Mg$_2$Hg$_4$S$_2$Te$_3$Se (P1) | HSE06 hybrid DFT | average distance from Se to its 4 nearest neighbors 2.652 Å